First-principles data

compound  symmetry  case  method  remark  result
Ga₆P₃As₂Sb  Pmm2  neutral missing Ga atom (VGa) (site 3 of 6), 24-atom simulation cell  DFT-PBEsol  doubtful  total magnetization of the cell 0.006 Bohr magnetons; maximum atom-resolved spin moment 0.001 Bohr magnetons
(100) Si₂CGe surface  Fmm2  12.2 Å thin film  DFT (r2SCAN)  -  EA 4.09 eV
Ca₂GaAl₂  C2/m  neutral missing Ca atom (VCa) (15-fold site), 30-atom simulation cell  MGGAC  -  N(E) within ~0.4 eV of EF 0.424 states/eV per atom
Ba₄Ag₃Ga  Pmm2  neutral missing Ba atom (VBa) (next to 5 Ag and 2 Ga), supercell size: 32 atoms, reference: pure elements  r2SCAN+D3(BJ)-ATM+SOC  -  defect formation enthalpy ΔHf 1.94 eV
(11-20) BaPdZn₂ surface  R3m  4.4 Å thin film  r2SCAN+SOC  -  vacuum work function 2.41 eV
(100) LaPdAgSn₂ surface  P4/nmm  9.1 Å thin film  rMS-RPBEl  -  vacuum work function 3.88 eV
RbBe₂F₅  C2  neutral missing Be atom (VBe), 32-atom simulation cell  HISS  -  theoretical largest eigenvalue gap in the neighborhood of the Fermi level 6.394 eV; theoretical energy gap between occupied and unoccupied states 6.394 eV
MgZn2S3  Cmc21  (100) surface, 17.4 Å film  DFT-PBEsol  -  EA 3.69 eV
BaAsF  Cmcm  (001) surface, 10.7 Å film  PET-MAD-S 1.6 (machine-learned potential)  -  surface formation energy 0.48 J/m^2
cubic BaFeO3  Pm-3m  In substituting for Fe, 1 in 8  WC  -  N(E) within ~0.4 eV of EF 0.205 states/eV per atom; spin polarization near EF -8.27 %; total magnetization of the cell 25.61 Bohr magnetons; maximum atom-resolved spin moment 3.070 Bohr magnetons
YGa₆AlN₈  P-42m  neutral interstitial Al (Alᵢ), 32-atom simulation cell  DFT-PBEsol  -  maximum atom-resolved spin moment 0.160 Bohr magnetons
In₄GaAlSb₆  C2  Si substitutional on In (SiIn) (site 2 of 4), 1/12 substitution  DFT (r2SCAN)  -  lattice parameter along the a axis 8.105 angstrom; lattice constant b 24.23 angstrom; unit-cell edge length c 3.180 angstrom; average bond length at the dopant site (6 nearest neighbors) 2.889 angstrom; per-atom volume change ΔV/V0 -1.106 %
tetragonal SrHfO3  I4/mcm  C substituting for O (6-fold site), 1 in 18  hybrid DFT (HSE06)  doubtful: it includes the strain energy of another functional's geometry  substitution energy E_sub 8.99 eV
Na₂SnICl₃  Amm2  -  PET-OMat-S (machine-learned potential)  -  polycrystalline transverse sound velocity 1.494 km s⁻¹; elastic Debye temperature θD 159.0 K
Ti₃Cu₂O  P4₁32  neutral interstitial O (Oᵢ), supercell size: 24 atoms, reference: pure elements  DFT-PBEsol  -  defect formation enthalpy ΔHf -2.92 eV
MnFe₂Co₄Pd₂  P3m1  Ni substitutional on Pd (NiPd) (site 2 of 2), x_Ni = 25%  PBEsol+SOC  -  N(E) within ~0.4 eV of EF 1.198 states/eV per atom; total magnetization of the cell 32.19 Bohr magnetons; maximum atom-resolved spin moment 2.974 Bohr magnetons; maximum on-site orbital magnetic moment (absolute value) 0.102 Bohr magnetons